| compound | system | method | remark | result |
|---|---|---|---|---|
| Si0.5Ge0.5(100)-(2×1), with one F on each dimer atom | etch step (*Ge)SiF3 + F(g) → *Ge• + SiF4(g) (F• breaking the last Si-Ge back bond, from the Si side; once the site has reacted with 2 F2), at a site where one Si atom starts bonded to F at 1.56, F at 1.59, F at 1.59, Ge at 2.36 Å, 1.22 nm² cell | r2SCAN+rVV10 | this method missed its lab check on barriers; no saddle was found; one random arrangement of the alloy; semilocal DFT tends to lower or remove radicals' barriers | reaction barrier with respect to the path's starting point 0.00 eV |
| H-covered diamond(111) | reaction CH3(g) + H* → CH4(g) (abstraction by a radical) at a surface C atom, 0.88 nm² cell | HSE06-D3(BJ)//r2SCAN+rVV10 | r2SCAN+rVV10 missed its lab check on barriers | activation energy from the adsorbed state 0.38 eV; apparent activation energy (TS relative to the separated reactants) 0.25 eV; barrier for the back reaction of the adsorbed products 0.70 eV; overall energy barrier including desorption (largest rise from any state to a later one) 0.38 eV |
| OH-terminated amorphous Al2O3 (7.2 OH nm⁻²) | reaction O-H* + Mo(NtBu)2(NMe2)2 → O-Mo(NtBu)2(NMe2)* + HNMe2 (Mo(NtBu)2(NMe2)2 = bis(tert-butylimido)bis(dimethylamido)molybdenum) at a full inhibitor layer of acetylacetone (enol) (bound by Hacac + OH* → C5H7O2* + H2O; 3.6 per nm²), less one molecule per cell,, 1.11 nm² cell | ωB97M-V//r2SCAN+rVV10 | not checked against measurements; a lower path may exist; crowded by its periodic images; one patch of a glass that a learned potential made; the slab has a lower form | activation barrier from the adsorbed state 2.02 eV |
| (101) surface of α-cristobalite SiO2 with a single-silanol density of 4.9 nm⁻² | etch step (*O)Si(CH3)3 + HF(g) → *OH + SiF(CH3)3(g) (HF breaking the last Si-O back bond), 1.63 nm² cell | HSE06-D3(BJ)//r2SCAN+rVV10 with a ωB97M-V cluster correction | r2SCAN+rVV10 missed its lab check on barriers; a lower path may exist | activation energy from the adsorbed state 1.47 eV; E(TS) − E(separated reactants) 0.84 eV; transition-state energy relative to the adsorbed products 1.49 eV |
| amorphous Si3N4 with 4.3 NH2 and 4.3 NH per nm², carrying the product of Mo(C6H6)2 → Mo(C6H6)* + C6H6 | reaction Mo(C6H6)* + H2 → MoH(C6H6)* + H* (with that H on an atom that held the fragment, with further changes of bonds), 1.16 nm² cell | ωB97M-V//r2SCAN+rVV10 | not checked against measurements; a lower path may exist; includes a rearrangement of the surface; its edge-sharing tetrahedra may be unusually reactive; one patch of a glass that a learned potential made; the adsorbed molecule has a nearly broken bond; the precursor's own reaction is doubtful; the slab has a lower form | activation barrier from the adsorbed state 1.80 eV |
| Ge(111), with one H on each top Ge atom | etch step (*Ge)3GeH + HBr(g) → (*Ge)3GeBr + H2(g) (HBr replacing H), 1.25 nm² cell | r2SCAN+rVV10 | this method missed its lab check on barriers | activation energy from the adsorbed state 1.01 eV; E(TS) − E(separated reactants) 0.87 eV; transition-state energy relative to the adsorbed products 1.82 eV; overall energy barrier (largest increase from any state to a subsequent one, including desorption) 1.01 eV |
| Si(111), with one H on each top Si atom | etch step (*Si)2SiF2 + HF(g) + H2O(g) → (*Si)SiF3 + *SiH + H2O(g) (HF breaking the Si-Si back bond, with H2O as the proton's relay; once the site has reacted with 1 HF), 1.15 nm² cell | rev-vdW-DF2//r2SCAN+rVV10 | r2SCAN+rVV10 missed its lab check on barriers; a lower path may exist | activation energy from the adsorbed state 1.40 eV; energy of the transition state relative to the isolated reactants 0.69 eV; ETS − E_products(ads) 1.93 eV |
| clean GaAs(001)-β2(2×4) | reaction Ga(CH3)3(g) → Ga(CH3)2* + CH3* (dissociative adsorption) at the two atoms of one dimer (bare As and bare As), the dimer is a top one, 2.55 nm² cell | rev-vdW-DF2//r2SCAN+rVV10 | r2SCAN+rVV10 missed its lab check on barriers; a barrierless path may exist | activation energy from the adsorbed state 1.28 eV; apparent activation energy (TS relative to the separated reactants) 0.76 eV; activation energy for the back reaction 1.76 eV; Ea,overall (largest energy increase from any state to a later one) 1.28 eV |
| TiN(100) (clean surface) | reaction [C6H6N]* + Mo(NMe2)4 → NMe2* + [C6H6N]Mo(NMe2)3 (Mo(NMe2)4 = tetrakis(dimethylamido)molybdenum) at a full inhibitor layer of aniline (bound by aniline → C6H6N* + ½ H2; 4.5 per nm²), 1.78 nm² cell | optB88-vdW//r2SCAN+rVV10 | not checked against measurements; from a constrained structure, not a true saddle; its electronic state is in doubt | activation barrier from the adsorbed state 4.53 eV |
| hydroxylated monoclinic ZrO2(-111), with 4.5 bridging OH per nm² | reaction OH* + CF3COOH → O2CCF3* + H2O (surface group's replacement), 1.33 nm² cell | r2SCAN+rVV10 | not checked against measurements; a barrierless path may exist; a higher saddle may lie on the way; a lower path may exist; the product isn't quite the equation's; the saddle covers only a later part of the step | barrier height with respect to the start of the path 0.04 eV; apparent activation energy (TS relative to the separated reactants) -1.73 eV; barrier for the back reaction of the adsorbed products 0.24 eV; overall energy barrier including desorption (largest rise from any state to a later one) 1.02 eV |
| AlN(0001) slab in which three of every four top aluminum atoms carry NH2 and the fourth carries NH3 | reaction Ru(acac)2(CO)2 → Ru(acac)2(CO)* + CO (Ru(acac)2(CO)2 = bis(acetylacetonato)dicarbonylruthenium), 1.00 nm² cell | r2SCAN+rVV10 | this method missed its lab check on barriers; crowded by its periodic images; the polar slab has an unscreened field | activation barrier from the adsorbed state 2.11 eV |
| clean a-HfO2 | etch step *HfBr + HBr(g) → *HfBr-Br + H (on 1 O) (HBr splitting its H-Br bond; once the site has reacted with 1 HBr), 1.19 nm² cell | rev-vdW-DF2//r2SCAN+rVV10 | not checked against measurements; a barrierless path may exist; a lower path may exist; one patch of a glass that a learned potential made | activation energy from the adsorbed state 0.77 eV; energy of the transition state relative to the isolated reactants 0.16 eV |
| amorphous WO3 with 4.1 OH per nm² (a model of tungsten's native oxide) | reaction O-H* + RuCp2 → O-Ru(C5H5)* + CpH (RuCp2 = bis(cyclopentadienyl)ruthenium), 1.46 nm² cell | HSE06-D3(BJ)//r2SCAN+rVV10 | r2SCAN+rVV10 missed its lab check on barriers; an approximate top, which may be no true saddle; one patch of a glass that a learned potential made | activation barrier from the adsorbed state 1.05 eV; apparent barrier (transition state vs. separated reactants) 0.14 eV |
| Si2N2O (amorphous) | reaction Si-N + H2O → Si-OH + H-N of one molecule with one Si-N bond, at one 1.75 Å bond picked as typical, with the attacked Si bonded to 4 N, and the leaving N to 3 Si at angles of 90° and 151° to the bond | r2SCAN+rVV10 | barely checked against measurements; a learned potential made the glass; other bonds change too; probably about 0.2 eV too low, to judge by coupled cluster on molecules; includes the molecule's move from another atom, where it may react more easily | reaction barrier measured from the molecule's most stable state beside the bond 2.34 eV |
| H-covered 4H-SiC(0001) | reaction SiH4(g) + H* → SiH3* + H2(g) (exchange with a surface group; the molecule's Si atom gives one of its own H atoms to the leaving group, and takes the surface's) at a surface Si atom, 0.98 nm² cell | HSE06-D3(BJ)//r2SCAN+rVV10 | not checked against measurements; the saddle covers only part of the step | activation energy from the adsorbed state 2.41 eV; apparent activation energy (TS relative to the separated reactants) 2.20 eV; barrier for the back reaction of the adsorbed products 0.60 eV; overall energy barrier including desorption (largest rise from any state to a later one) 2.41 eV |
| Cu2O(100) slab with 5.6 bridge-bonded OH per nm² (native Cu oxide model) | reaction Mo(C6H6)2 → C12H11Mo* + H* (by C-H scission), 1.43 nm² cell | r2SCAN+rVV10 | this method missed its lab check on barriers; a lower path may exist | activation barrier from the adsorbed state 1.64 eV |